First-principles data

We ran r2SCAN meta-GGA on RhTiRuSe4 (Cm) and found that its plasma frequency is 2.00 eV, its square root of the mean-square Fermi velocity is 2.29 ×10⁵ m/s, its product of electrical resistivity ρ and carrier mean free path λ is 30.4 ×10⁻¹⁶ Ω m², its lowest free-carrier plasma energy is 1.95 eV, its ω_p,max is 2.04 eV and its resistivity–mean free path product along the best axis is 27.3 ×10⁻¹⁶ Ω m².
We ran r2SCAN meta-GGA on In2ScSr (#51) and found that its plasma frequency is 3.53 eV, its square root of the mean-square Fermi velocity is 4.78 ×10⁵ m/s, its product of electrical resistivity ρ and carrier mean free path λ is 20.7 ×10⁻¹⁶ Ω m², its lowest free-carrier plasma energy is 3.14 eV, its ω_p,max is 4.18 eV and its resistivity–mean free path product along the best axis is 16.1 ×10⁻¹⁶ Ω m².
We ran r2SCAN+rVV10 on ZnNiSr2 (#160) and found that its plasma frequency is 3.70 eV, its square root of the mean-square Fermi velocity is 5.16 ×10⁵ m/s, its product of electrical resistivity ρ and carrier mean free path λ is 19.6 ×10⁻¹⁶ Ω m², its lowest free-carrier plasma energy is 3.69 eV, its ω_p,max is 3.73 eV and its resistivity–mean free path product along the best axis is 19.2 ×10⁻¹⁶ Ω m².
When SnZrSe3S (#31) is calculated with r2SCAN+rVV10, the plasma frequency is 0.76 eV, the square root of the mean-square Fermi velocity is 2.34 ×10⁵ m/s, the product of electrical resistivity ρ and carrier mean free path λ is 214 ×10⁻¹⁶ Ω m², the lowest free-carrier plasma energy is 0.32 eV, the ω_p,max is 0.98 eV and the resistivity–mean free path product along the best axis is 128 ×10⁻¹⁶ Ω m².
When AgNiCaGe (#129) is calculated with r2SCAN meta-GGA, the plasma frequency is 4.60 eV, the square root of the mean-square Fermi velocity is 5.01 ×10⁵ m/s, the product of electrical resistivity ρ and carrier mean free path λ is 12.6 ×10⁻¹⁶ Ω m², the lowest free-carrier plasma energy is 3.68 eV, the ω_p,max is 5.00 eV and the resistivity–mean free path product along the best axis is 10.6 ×10⁻¹⁶ Ω m².
When Pt6In2B (Fm-3m) is calculated with r2SCAN meta-GGA, the plasma frequency is 3.58 eV, the square root of the mean-square Fermi velocity is 3.72 ×10⁵ m/s and the product of electrical resistivity ρ and carrier mean free path λ is 17.5 ×10⁻¹⁶ Ω m².
We ran r2SCAN meta-GGA on Pd4ScCa3 (#123) and found that its plasma frequency is 4.57 eV, its square root of the mean-square Fermi velocity is 6.06 ×10⁵ m/s, its product of electrical resistivity ρ and carrier mean free path λ is 16.0 ×10⁻¹⁶ Ω m², its lowest free-carrier plasma energy is 4.38 eV, its ω_p,max is 4.66 eV and its resistivity–mean free path product along the best axis is 14.9 ×10⁻¹⁶ Ω m².
When Au2CaSb2 (#11) is calculated with r2SCAN+rVV10, the plasma frequency is 2.98 eV, the square root of the mean-square Fermi velocity is 6.92 ×10⁵ m/s, the product of electrical resistivity ρ and carrier mean free path λ is 41.1 ×10⁻¹⁶ Ω m², the lowest free-carrier plasma energy is 1.66 eV, the ω_p,max is 3.97 eV and the resistivity–mean free path product along the best axis is 24.6 ×10⁻¹⁶ Ω m².
We ran r2SCAN meta-GGA on Cu3RuLa4 (#123) and found that its plasma frequency is 4.15 eV, its square root of the mean-square Fermi velocity is 4.65 ×10⁵ m/s, its product of electrical resistivity ρ and carrier mean free path λ is 14.2 ×10⁻¹⁶ Ω m², its lowest free-carrier plasma energy is 3.30 eV, its ω_p,max is 4.52 eV and its resistivity–mean free path product along the best axis is 12.2 ×10⁻¹⁶ Ω m².
We ran r2SCAN meta-GGA on Ga2Pd2MgSr (#164) and found that its plasma frequency is 5.54 eV, its square root of the mean-square Fermi velocity is 7.17 ×10⁵ m/s, its product of electrical resistivity ρ and carrier mean free path λ is 12.8 ×10⁻¹⁶ Ω m², its lowest free-carrier plasma energy is 2.97 eV, its ω_p,max is 6.45 eV and its resistivity–mean free path product along the best axis is 9.99 ×10⁻¹⁶ Ω m².
When InCu3Mg2 (#194) is calculated with r2SCAN meta-GGA, the plasma frequency is 5.32 eV, the square root of the mean-square Fermi velocity is 8.58 ×10⁵ m/s, the product of electrical resistivity ρ and carrier mean free path λ is 15.8 ×10⁻¹⁶ Ω m², the lowest free-carrier plasma energy is 5.02 eV, the ω_p,max is 5.88 eV and the resistivity–mean free path product along the best axis is 12.6 ×10⁻¹⁶ Ω m².
When Fe6Y12Ge (#204) is calculated with r2SCAN meta-GGA, the plasma frequency is 1.71 eV, the square root of the mean-square Fermi velocity is 1.74 ×10⁵ m/s, the product of electrical resistivity ρ and carrier mean free path λ is 32.3 ×10⁻¹⁶ Ω m² and the current spin polarisation P is 27 %.